Calculated properties

compound; space group; case; functional; result
NbMoRu6; P4/mmm; +1% biaxial strain in the (001) plane; LAK; calculated E_gap 0.00 eV
Ca4ZnO5; I4/mmm; -; GGA-PBE; "length of lattice vector a 3.384 Å; unit-cell edge length c 23.49 Å; crystallographic density Dx 3.774 g/cm³; mean nearest-neighbour distance 2.274 Å; shortest O–X distance (X in the first shell) 2.182 Å; largest O–ligand distance in the first coordination shell 2.473 Å"
Zn₄S₂SeTe; #156; -; GGA-PBEsol; calculated E_gap 0.23 eV
TaHf₄C₅; #166; -; GGA-PBE; volume 12.2 Å3/atom